Calculated properties

With r²SCAN, we obtain for ζ-FeZn13 ((001) biaxial strain, ε = -1.2%) a maximum distance from Zn to its first-shell neighbors of 3.147 Å and an εzz (z normal to the (001) plane) of 0.965 %.

With r²SCAN, we obtain for Ta2Ir2Al [P4/mbm] a density of electronic states g(E) within roughly 0.2 eV on either side of the Fermi level of 0.469 states/eV per atom.

With HSE06+D3(BJ), we obtain for Ta2WS4Te2 [P3m1] (remark: doubtful: it includes the strain energy of another functional's geometry) a formation energy per atom of -0.83 eV/atom.

Calculations on NbMn8Ru3 [No. 156] with r2SCAN-L yield a calculated bandgap of 0.00 eV.

Calculations on TaCu3 [Fm-3m] with MACE-MPA-0 (machine-learned potential) yield a formation energy per atom of 0.12 eV/atom.

Calculations on Pt5Pd2Zn [No. 139] (+2.4% biaxial strain parallel to (100), zero out-of-plane strain) with SOGGA11 yield a density of electronic states g(E) within roughly 0.2 eV on either side of the Fermi level of 1.076 states/eV per atom.

Calculations on Ca5Ga2P4 [No. 64] (under 2 GPa) with HSE yield a calculated bandgap of 0.00 eV.

Calculations on Ba2SiOSe3 [P21/m] with SevenNet-l3i5+D3(BJ) (machine-learned potential) (remark: without LO-TO splitting) yield a maximum zone-center phonon frequency (no LO-TO splitting) of 929 cm⁻¹.